Calculated properties

Si(100)-p(2×2) (clean, buckled dimers), S atom (bonded to 4 F, and to 2 Si of the surface) of intact adsorbed SF4, at a coverage of 0.85/nm²
functional: HSE06 ΔSCF on r2SCAN+rVV10 geometries
remark: its lab check passed, but had no case like this; at best metastable, as a reacted form is lower; less sure, as electrons probably drifted into a level that the hole pulls down
S 2p3/2 XPS peak position on a binding-energy scale zeroed at the adsorbate-free surface's vacuum level and calibrated with one measured line: 172.47 eV

Ru(0001), with a quarter layer of O in hcp hollows (2×2), S atom (bonded to H and C, and to Ru of the surface; donating an H bond to O) of intact adsorbed EtSH, coverage 0.99 per nm²
functional: RPBE ΔSCF on r2SCAN+rVV10 geometries
remark: its lab check passed, but had no case like this
S 2p3/2 binding energy (referenced to the Fermi level, calibrated to one measured line): 163.30 eV

am-SiO₂ with a surface concentration of 4.1 Si-CH₃ moieties per nm², S atom (in a molecule with no bond to the surface; bonded to 3 O and C) of intact adsorbed MeSO3H, at a coverage of 0.69/nm²
functional: PBEsol ΔSCF on r2SCAN+rVV10 geometries
remark: its lab check passed, but had no case like this; one small patch, and a learned potential made the glass
S 2p3/2 XPS peak position on a binding-energy scale zeroed at the adsorbate-free surface's vacuum level and calibrated with one measured line: 172.88 eV

hydroxylated monoclinic HfO2(-111), with 2.3 terminal OH and 2.3 bridging OH per nm², S atom (bonded to H and C, and to Hf of the surface; donating an H bond to O) of intact adsorbed HexSH, coverage 0.76 per nm²
functional: r2SCAN ΔSCF on r2SCAN+rVV10 geometries
remark: its lab check passed, but had no case like this
S 2p3/2 XPS peak position on a binding-energy scale zeroed at the adsorbate-free surface's vacuum level and calibrated with one measured line: 168.27 eV

bare Mo(110), S atom (in CH3OS; bonded to O and C, and to 2 Mo of the surface) of reacted MeSO3H (split into CH3OS (on Mo), O (on Mo) and OH (on Mo)), coverage 0.89 per nm²
functional: RPBE ΔSCF on r2SCAN+rVV10 geometries
remark: its lab check passed, but had no case like this; other products may be lower
S 2p3/2 binding energy (referenced to the Fermi level, calibrated to one measured line): 164.35 eV